Calculated properties

## anatase TiO₂, -1.5% uniaxial deformation along [001]
GFN1-xTB (tight binding) results
E(ε) − E(0): 0.524 meV/atom
longitudinal stress in uniaxial tension (+) or compression (−): -1.111 GPa

## rhombohedral BaTiO₃, +4.5% (0001) biaxial strain, out-of-plane dimension fixed
PBEsol results
E(ε) − E(0): 44.61 meV/atom
average in-plane stress (tensile positive): 11.10 GPa

## Ba2SrPbO (P4/mmm), +3.6% biaxial strain in the (001) plane
LAK results
remark: doubtful
E(ε) − E(0): 13.70 meV/atom

## SnSSe, 2D sheet, -2% in-plane biaxial strain
PBEsol results
E(ε) − E(0): 9.262 meV/atom
average in-plane stress (tensile positive): -1.900 N/m

## intermetallic CoCuAl₃ (#156), (112̄0) biaxial strain, ε = +1%
CHGNet 0.3.0 (machine-learned potential) results
E(ε) − E(0): 1.006 meV/atom
average in-plane stress (tensile positive): 1.127 GPa

## ordered W₀.₆Mo₀.₄ (#69), (100) biaxial strain, ε = -3.6%
PET-OMAD-S (machine-learned potential) results
E(ε) − E(0): 60.69 meV/atom
average in-plane stress (tensile positive): -18.43 GPa

## Hf₃Mo₂WC₃N₃ (#157), (0001) biaxial strain, ε = +1%
MACE-MPA-0 (machine-learned potential) results
E(ε) − E(0): 3.273 meV/atom
average in-plane stress (tensile positive): 4.556 GPa

## palladium nickel germanide (PdNiGe₂) (#14), (001) biaxial strain, ε = +3%
SevenNet-0 (machine-learned potential) results
E(ε) − E(0): 6.847 meV/atom
average in-plane stress (tensile positive): 2.492 GPa

## intermetallic FePtNi₆ (#123), +1.2% shear, axes [110] and [001]
PET-OMat-S (machine-learned potential) results
E(ε) − E(0): 0.617 meV/atom
shear stress σs: 1.436 GPa

## YSc4In2N7 (Cm), +2.4% uniaxial strain along [010]
MACE-MPA-0+D3(BJ) (machine-learned potential) results
E(ε) − E(0): 6.984 meV/atom
longitudinal stress in uniaxial tension (+) or compression (−): 7.616 GPa

## InGaSb2 (P3m1), +2% biaxial strain in the (0001) plane, other dimensions held
PBEsol results
E(ε) − E(0): 7.328 meV/atom
average in-plane stress (tensile positive): 2.064 GPa

## Mg3Hg3Se5S (Cm), +1% biaxial strain in the (001) plane
PET-OMat-S (machine-learned potential) results
E(ε) − E(0): 1.385 meV/atom
average in-plane stress (tensile positive): 0.788 GPa

## strontium zirconium titanium oxide (Sr₃ZrTi₂O₉) (#164), +1.5% uniaxial deformation along [0001]
SevenNet-0 (machine-learned potential) results
E(ε) − E(0): 1.665 meV/atom
longitudinal stress in uniaxial tension (+) or compression (−): 2.766 GPa

## scandium indium gallium oxide (ScInGa₂O₆) (#8), (001) biaxial strain, ε = +1%
PBE results
E(ε) − E(0): 1.481 meV/atom
average in-plane stress (tensile positive): 2.159 GPa

## 1T-PtS₂, (0001) biaxial strain, ε = -1.2%
rev-vdW-DF2 results
E(ε) − E(0): 3.406 meV/atom
average in-plane stress (tensile positive): -2.498 GPa

## zinc blende BP, -3% uniaxial deformation along [110]
PBE+D3 results
remark: doubtful
E(ε) − E(0): 13.26 meV/atom
longitudinal stress in uniaxial tension (+) or compression (−): -12.54 GPa

## rock-salt HfC (Fm-3m), +1% uniaxial strain along [001]
SevenNet-l3i5 (machine-learned potential) results
E(ε) − E(0): 1.719 meV/atom
longitudinal stress in uniaxial tension (+) or compression (−): 4.314 GPa

## Ga₂AlInAs₃Sb (#25), (010) biaxial strain, ε = -3%
PBEsol results
remark: doubtful
E(ε) − E(0): 18.42 meV/atom

## InGaScAlO₆ (#8), uniaxially strained by +3% along [010], zero transverse strain
PBE results
E(ε) − E(0): 8.932 meV/atom
longitudinal stress in uniaxial tension (+) or compression (−): 7.826 GPa

## In₂GaPAs₂ (#44), (100) biaxial strain, ε = +1.5%
vdW-DF-C09 results
E(ε) − E(0): 4.350 meV/atom
average in-plane stress (tensile positive): 1.790 GPa

## IrPtGeSi (#11), uniaxially strained by -4.5% along [010], zero transverse strain
MACE-MPA-0 (machine-learned potential) results
E(ε) − E(0): 25.90 meV/atom
longitudinal stress in uniaxial tension (+) or compression (−): -12.41 GPa

## alpha-quartz SiO₂, +2% uniaxial deformation along [0001]
PBEsol results
E(ε) − E(0): 1.148 meV/atom
longitudinal stress in uniaxial tension (+) or compression (−): 1.755 GPa

## ordered W₀.₂Mo₀.₈ (#87), +1.5% (100) biaxial strain, out-of-plane dimension fixed
EAM (force field) results
E(ε) − E(0): 14.20 meV/atom
average in-plane stress (tensile positive): 9.300 GPa

## lithium tantalum niobium oxide (Li₂TaNbO₆) (#148), (0001) biaxial strain, ε = +4.5%
PBEsol results
E(ε) − E(0): 29.10 meV/atom
average in-plane stress (tensile positive): 9.483 GPa

## ordered MoSe₀.₅Te₁.₅ (#156), (0001) biaxial strain, ε = -2.25%
PET-OMAD-S+D3(BJ) (machine-learned potential) results
E(ε) − E(0): 13.04 meV/atom
average in-plane stress (tensile positive): -4.338 GPa

## strontium hafnium zirconium oxide (Sr₃Hf₂ZrO₉) (#123), (001) biaxial strain, ε = -3%
SevenNet-l3i5 (machine-learned potential) results
E(ε) − E(0): 33.09 meV/atom
average in-plane stress (tensile positive): -13.11 GPa

## scandium indium aluminum nitride (Sc₂In₂Al₃N₇) (#160), (0001) biaxial strain, ε = -1%
CHGNet 0.3.0 (machine-learned potential) results
E(ε) − E(0): 2.518 meV/atom
average in-plane stress (tensile positive): -3.718 GPa

## InGaPSb (#25), (100) biaxial strain, ε = +2.4%
PBEsol+D3(BJ) results
E(ε) − E(0): 11.75 meV/atom
average in-plane stress (tensile positive): 2.984 GPa

## CaZn2 (P6/mmm), +2% biaxial strain in the (0001) plane
PBE results
remark: doubtful
E(ε) − E(0): 3.396 meV/atom

## wurtzite ZnSe (P63mc), -1% biaxial strain in the (0001) plane
PET-MAD-S 1.6 (machine-learned potential) results
E(ε) − E(0): 1.790 meV/atom
average in-plane stress (tensile positive): -1.280 GPa

## BN (Fmm2), +4.5% biaxial strain in the (010) plane, other dimensions held
rev-vdW-DF2 results
E(ε) − E(0): 108.2 meV/atom
average in-plane stress (tensile positive): 38.74 GPa

## Ta (Im-3m), -2% biaxial strain in the (001) plane
spline MEAM (force field) results
E(ε) − E(0): 11.62 meV/atom
average in-plane stress (tensile positive): -5.386 GPa